Task: estimate the a calculation of effective masses (r2SCAN on HSE06's structure, without spin-orbit coupling) result for LaSrON (P4/mmm).
Answer: smallest principal effective mass of holes 0.49 m_0, maximum eigenvalue of the hole effective-mass tensor 1.74 m_0, energy separation to the next band at the valence band maximum 0.00 eV, minimum energy separation to the next conduction band for states near the CBM 2.43 eV, smallest energy separation to the next band among states near the valence band maximum 0.00 eV and abs(E_c↑ − E_c↓) 0.00 eV